| Formula | Symmetry | Case | experiment | Theory | Remark | Result |
|---|---|---|---|---|---|---|
| Mn5MoO8 | C2 | - | - | r2SCAN | - | magnetic moment per atom 0.36 Bohr magnetons per atom |
| NaKNiF4 | I4mm | +1.2% biaxial strain in the (001) plane | - | PBE+U | - | magnetic moment per atom 0.29 Bohr magnetons per atom |
| alpha-cristobalite O2Si | P41212 | - | O2Si (phase not stated): band gap 9.0 eV (300 K) | HSE06+D4 | - | calculated energy gap 7.37 eV |
| fcc Y | - | - | - | LDA (VWN) | - | electronic density of states near the Fermi level (within about 0.2 eV) 1.451 states/eV per atom; avg. Fermi velocity v_F 3.760 10⁵ m/s |
| AgNbS3 | R3c | - | - | r2SCAN | - | electron band mass 0.72 m_e |
| Ag4Br5Na | C2/m | +2.4% biaxial strain in the (001) plane, other dimensions held | - | GFN1-xTB (tight binding) | - | electron band mass 0.52 m_e |
| alpha-Ti | P63/mmc | - | - | vdW-DF-cx | - | electronic density of states near the Fermi level (within about 0.2 eV) 1.104 states/eV per atom; avg. Fermi velocity v_F 2.748 10⁵ m/s |
| F3HgSr | R3c | - | - | r2SCAN | - | ΔH_f -2.76 eV per atom |
| spinel CuGa2O4 | - | - | - | PBEsol | not the ground state; doubtful | electronic density of states near the Fermi level (within about 0.4 eV) 0.483 states/eV per atom; DOS spin polarization near E_F -28.17 % |
| ordered W0.5Mo0.5SSe | P3m1 | -1% biaxial strain in the (0001) plane | - | r2SCAN+rVV10 | - | mean atomic volume 19.0 A^3/atom |
| CdHgO2 | P4/mmm | +2.25% uniaxial strain along [100] | - | LDA | - | electronic density of states near the Fermi level (within about 0.2 eV) 0.160 states/eV per atom; avg. Fermi velocity v_F 3.717 10⁵ m/s |
| 2H-Se2W | - | -3.6% uniaxial strain along [0001] | - | LDA | - | ΔE vs. the undeformed cell 5.885 meV/atom; uniaxial normal stress (compression negative) -2.777 GPa |
| ordered Ga0.875Al0.125P0.375As0.625 | Cm | +1.6% biaxial strain in the (001) plane | - | PET-OMAD-S+D3(BJ) (machine-learned potential) | - | ΔE vs. the undeformed cell 4.367 meV/atom; avg. in-plane stress (+ = tension) 2.023 GPa |
| NaCuTe | P4/nmm | - | - | PBE+SOC | - | lowest zone-centre optic mode frequency (negative when imaginary) -27.84 cm-1 |
| MgO3Zn2 | P-3m1 | - | - | PBE | without LO-TO splitting | highest phonon wavenumber at q = 0 (without LO–TO splitting) 542 cm-1 |
| ordered Mg0.4Cd0.6O | Imm2 | - | - | r2SCAN+rVV10 | doubtful: it includes the strain energy of another functional's geometry | ΔH_f -1.88 eV per atom |
| O10SbTa3 | Pmm2 | - | - | PBEsol | - | calculated minimum direct band gap 1.892 eV |
| La2MoN2O2 | P-6m2 | - | - | LDA | - | electronic density of states near the Fermi level (within about 0.2 eV) 0.468 states/eV per atom; DOS spin polarization near E_F -2.01 %; max. atomic spin moment m_s 0.365 μB |
| ordered Ge0.75Si0.25O2 | P2/m | +2% biaxial strain in the (100) plane | - | rigid-ion Morse (force field) | - | mean atomic volume 9.3 A^3/atom |
| Ba2NbO6Sn | P4/mmm | - | - | revPBE | doubtful | electronic density of states near the Fermi level (within about 0.2 eV) 0.117 states/eV per atom |
| O3SnSr | Pm-3m | on the lattice of SrRuO3 | unstrained O3SnSr (Pnma): band gap 3.93 eV | TPSS | - | calculated energy gap 3.30 eV |
| BiPtY | F-43m | -3% biaxial strain in the (111) plane | - | PET-OMat-S (machine-learned potential) | - | mean atomic volume 24.7 A^3/atom |
| ordered Ga0.25Al0.75N | P-43m | - | - | PET-MAD-S 1.6 (machine-learned potential) | - | ΔH_f -1.40 eV per atom |
| defect chalcopyrite Al2CdS4 | - | +2.4% biaxial strain in the (110) plane, other dimensions held | unstrained Al2CdS4 (tetragonal, I-4): band gap 4.2 eV (approximate) | PBE0@PBE | - | calculated energy gap 4.35 eV |